Computed values

With ωB97M-V//ωB97X-D3(BJ), we obtain for gaseous TiF2(OH)⁻ (singlet, anion of: difluoro(hydroxo)titanium) an electronic energy of the triplet relative to the singlet of 0.15 eV.
Calculations on gaseous Zn(EtCp)⁺ (singlet, cation of: (ethylcyclopentadienyl)zinc) with PBE0-D3(BJ)//ωB97X-D3(BJ) yield an electronic energy of the triplet relative to the singlet of 0.19 eV.
With PBE0-D3(BJ)//ωB97X-D3(BJ), we obtain for gaseous Hf(SH)2 (name: bis(sulfanyl)hafnium) an electronic energy of the triplet relative to the singlet of 0.28 eV.
Calculations on gaseous MoCp(OH)2⁺ (singlet, cation of: (cyclopentadienyl)dihydroxomolybdenum) with B2GP-PLYP-D3(BJ)//ωB97X-D3(BJ) (remark: a ground state's spin is unsure) yield an electronic energy of the triplet relative to the singlet of 0.20 eV.
With ωB97M-V//ωB97X-D3(BJ), we obtain for gaseous Sc(OMe)2⁻ (singlet, anion of: dimethoxoscandium) an electronic energy of the triplet relative to the singlet of 0.74 eV.
With PBE0-D3(BJ)//ωB97X-D3(BJ), we obtain for gaseous RuH3⁻ (singlet, anion of: ruthenium trihydride) (remark: a ground state's spin is unsure) an electronic energy of the triplet relative to the singlet of 0.06 eV and an electronic energy of the quintet relative to the singlet of 0.49 eV.
With PBE0-D3(BJ)//ωB97X-D3(BJ), we obtain for gaseous AsCl2⁻ (singlet, anion of: arsenic dichloride) (remark: a ground state's spin is unsure) an electronic energy of the triplet relative to the singlet of 0.01 eV.
Calculations on gaseous Mo(EtCp)(CO)(NO) (name: carbonyl(ethylcyclopentadienyl)(nitrosyl)molybdenum) with r²SCAN-D4//ωB97X-D3(BJ) yield an electronic energy of the triplet relative to the singlet of 0.26 eV.
Calculations on gaseous ScH (name: scandium monohydride) with PBE0-D3(BJ)//ωB97X-D3(BJ) (remark: a ground state's spin is unsure) yield an electronic energy of the triplet relative to the singlet of -0.02 eV.